Computed values

clean RuAl(110) slab, surface Al atom (bonded to 6 Ru and 3 Al, and to 2 C of the adsorbate; 0.3 Å below the adsorbate-free surface's top heavy atom) beside reacted thiophene (rearranged), adsorbate coverage of 1.00 per nm² | RPBE ΔSCF on r²SCAN+rVV10 geometries (remark: its lab check passed, but had no case like this; its calibration, in a metal, may not carry over; other products may be lower) | BE(Al 2p3/2) relative to the Fermi edge with single-line experimental calibration: 72.05 eV
amorphous Al2O3 with 7.2 F per nm², surface Al atom (bonded to F and 3 O, and to O of the adsorbate; 1.5 Å below the adsorbate-free surface's top heavy atom) beside intact adsorbed acetylacetone (enol), coverage 0.90 per nm² | r²SCAN ΔSCF on r²SCAN+rVV10 geometries (remark: its lab check passed, but had no case like this; one small patch, and a learned potential made the glass; the surface is metastable, as it has a lower form; its calibration, in a metal, may not carry over) | Al 2p3/2 XPS binding energy referred to the vacuum level of the surface before adsorption and calibrated to a single measured peak: 81.70 eV
clean AlN(10-10) slab, surface Al atom (bonded to 3 N, and to N of the adsorbate; level with the adsorbate-free surface's top heavy atom; one of 2 alike) beside reacted SiMe2(NMe2)2 (split into C4H12NSi (on Al and N) and C2H6N (on Al)), adsorbate coverage of 1.08 per nm² | HSE06 ΔSCF on r²SCAN+rVV10 geometries (remark: its lab check passed, but had no case like this; its calibration, in a metal, may not carry over; other products may be lower) | Al 2p3/2 XPS binding energy referred to the vacuum level of the surface before adsorption and calibrated to a single measured peak: 77.53 eV
clean NiAl(110) slab, surface Al atom (bonded to 6 Ni and 4 Al, and to In of the adsorbate; 0.1 Å below the adsorbate-free surface's top heavy atom; one of 2 alike) beside reacted InMe3 (split into C2H6In (on Al and Ni) and CH3 (on Al and Ni)), adsorbate coverage of 1.08 per nm² | PBEsol ΔSCF on r²SCAN+rVV10 geometries (remark: its lab check passed, but had no case like this; its calibration, in a metal, may not carry over; other products may be lower) | BE(Al 2p3/2) relative to the Fermi edge with single-line experimental calibration: 72.48 eV
α-cristobalite SiO2(101) with 4.9 single silanols per nm², Al atom (in C2H6AlO3; bonded to 2 C, and to 2 O of the surface) of the adsorbed product of the step O-AlMe2* + O3 → O-AlMe(CH2-OOOH)* (earlier: AlMe3 monomer binds at O-H and loses Me as CH4), coverage 0.61 per nm² | HSE06 ΔSCF on r²SCAN+rVV10 geometries (remark: its lab check passed, but had no case like this; its calibration, in a metal, may not carry over; the product may have lower forms) | Al 2p3/2 XPS binding energy referred to the vacuum level of the surface before adsorption and calibrated to a single measured peak: 79.45 eV
pristine aluminum (111) substrate, surface Al atom (bonded to 9 Al, and to Cl of the adsorbate; 0.2 Å above the adsorbate-free surface's top heavy atom; one of 2 alike) beside intact adsorbed SiH2Cl2, adsorbate coverage of 0.91 per nm² | r²SCAN ΔSCF on r²SCAN+rVV10 geometries (remark: its lab check passed, but had no case like this; partly dissociated, with a bond stretched by over 18%; at best metastable, as a reacted form is lower) | BE(Al 2p3/2) relative to the Fermi edge with single-line experimental calibration: 73.06 eV | ΔBE(Al 2p3/2) vs. the substrate peak: 0.41 eV | Al 2p3/2 BE shift from the substrate line (initial-state part only): 0.39 eV | final-state contribution to the Al 2p3/2 core-level shift relative to the substrate peak: 0.02 eV
β-Si3N4(0001) (6.0 NH2/nm², 6.0 NH/nm²), Al atom (in C4H10Al; bonded to 2 C, and to 3 N of the surface) of the adsorbed product of the step N-H* + AlEt3 → N-AlEt2* + C2H6, adsorbate coverage of 0.67 per nm² | HSE06 ΔSCF on r²SCAN+rVV10 geometries (remark: its lab check passed, but had no case like this; its calibration, in a metal, may not carry over; the product may have lower forms) | Al 2p3/2 XPS binding energy referred to the vacuum level of the surface before adsorption and calibrated to a single measured peak: 76.45 eV
gaseous triethoxoaluminium (Al(OEt)3), Al atom (bonded to 3 O), isolated molecule | HSE06 ΔSCF on r²SCAN+rVV10 geometries (remark: its lab check passed, but lacked some of these elements; its calibration, in a metal, may not carry over) | Al 2p3/2 XPS binding energy on the vacuum scale with single-line experimental calibration: 80.05 eV
gaseous triethylaluminium (AlEt3), Al atom (bonded to 3 C), isolated molecule | HSE06 ΔSCF on r²SCAN+rVV10 geometries (remark: its lab check passed, but lacked some of these elements; its calibration, in a metal, may not carry over) | Al 2p3/2 XPS binding energy on the vacuum scale with single-line experimental calibration: 78.88 eV
clean (001)-oriented C54 TiSi2 surface, Al atom (bonded to 3 Cl, and to 2 Si and 2 Ti of the surface) of intact adsorbed AlCl3, adsorbate coverage of 0.64 per nm² | PBEsol ΔSCF on r²SCAN+rVV10 geometries (remark: its lab check passed, but had no case like this; the thin slab distorts; the surface is metastable, as it has a lower form; its calibration, in a metal, may not carry over; at best metastable, as a reacted form is lower; a bond of the surface opens) | BE(Al 2p3/2) relative to the Fermi edge with single-line experimental calibration: 74.23 eV
bare NiSi(010), in the setting Pnma, whose b is the shortest axis, Al atom (bonded to 3 C, and to 2 Ni of the surface) of intact adsorbed AlMe3, coverage 0.89 per nm² | RPBE ΔSCF on r²SCAN+rVV10 geometries (remark: its lab check passed, but had no case like this; the thin slab distorts; the surface is metastable, as it has a lower form; its calibration, in a metal, may not carry over; at best metastable, as a reacted form is lower) | BE(Al 2p3/2) relative to the Fermi edge with single-line experimental calibration: 72.92 eV
(0001)-oriented wurtzite-phase ZnO, surface-hydroxylated to 5.6 bridging OH groups/nm², Al atom (in C2H6Al; bonded to 2 C, and to 2 O of the surface) of reacted AlMe2Cl (split into C2H6Al (on O) and Cl (on Zn)), adsorbate coverage of 0.92 per nm² | PBEsol ΔSCF on r²SCAN+rVV10 geometries (remark: its lab check passed, but had no case like this; the slab has an unscreened polarization field; the slab's own field lowers the top's lines by roughly 0.2 eV against the substrate's; its calibration, in a metal, may not carry over; other products may be lower) | Al 2p3/2 XPS binding energy referred to the vacuum level of the surface before adsorption and calibrated to a single measured peak: 75.87 eV